Crystal & Space group & Case & Theory & Remark & Result \\
\hline
GeSiO4 & Cmmm & -1.2% uniaxial strain along [001] & rigid-ion Morse (force field) & - & volume 9 Å³ per atom \\
CsRbClI & P4mm & -3.6% biaxial strain in the (001) plane, other dimensions held & optB88-vdW & doubtful & hole mass (harmonic mean over directions) 1.093 m_e \\
tantalum niobium nitride (TaNbN) & P4/nmm & - & r²SCAN & - & density of states within about 0.2 eV of the Fermi level 0.549 states/eV per atom \\
NbPtSSe$_3$ & P3m1 & - & PBEsol+D3(BJ)-ATM & - & calculated band gap 0.0 eV \\